Calculations on TiWN (space group P31m) with GGA-PBE yield a density of states within about 0.2 eV of the Fermi level of 0.423 states/eV per atom, a shear modulus (Hill average) of 152.3 GPa, a Young's modulus (Hill average) of 385.0 GPa, an elastic constant C11 of 483.4 GPa, an elastic constant C12 of 154.8 GPa and an elastic constant C13 of 180.0 GPa. With GGA-PBEsol, we obtain for GeSi3C (space group Cm) (+3% biaxial strain in the (001) plane) a density of states within about 0.2 eV of the Fermi level of 0.047 states/eV per atom and a mean in-plane stress, positive in tension of 6.076 GPa. With GGA-PBE, we obtain for ordered Sn0.25Si0.25Ge0.5 (space group P3m1) a density of states within about 0.2 eV of the Fermi level of 0.047 states/eV per atom. With r²SCAN, we obtain for Zn3Sb2 (space group Pn-3m) (under an applied pressure of 3 GPa) (remark: doubtful) a density of states within about 0.2 eV of the Fermi level of 0.249 states/eV per atom.